Computed values

* Pr3Tm3AuBi2 (P-62m): r2SCAN ΔEf -0.80 eV per atom
* Cl2F4K3Ti (P4/mmm, #123): r2SCAN+U ΔEf -2.95 eV per atom
* AsScYb (P-62m, #189), no spin: r2SCAN ΔEf -1.05 eV per atom
* γ-Cl2Pd: r2SCAN+rVV10 ΔEf -0.71 eV per atom [measured: Cl2Pd (phase not stated): formation enthalpy = -41 kcal/mol (298 K)]
* HgTe (P63/mmc, #194): r2SCAN+D4 ΔEf 0.00 eV per atom [measured: HgTe (F-43m): formation enthalpy = -7.6 kcal/mol (298 K)]
* NiO5ScTa (Cmc21, #36): PBE ΔEf -2.48 eV per atom
* Co6GePt (Pmm2, #25): PBE ΔEf -0.06 eV per atom
* IrTa (Pnma, #62): PBE ΔEf -0.57 eV per atom
* BiCs2F6Li (Fm-3m, #225): r2SCAN ΔEf -2.86 eV per atom
* CsAlI4 (P21/m): r2SCAN+rVV10 ΔEf -1.17 eV per atom
* BaPb (P212121, #19): PBE ΔEf -0.56 eV per atom [measured: BaPb (Cmcm): formation enthalpy = -36 kcal/mol (298 K)]
* PtSe4Sn (C2/m, #12), no spin: r2SCAN+rVV10 ΔEf -0.45 eV per atom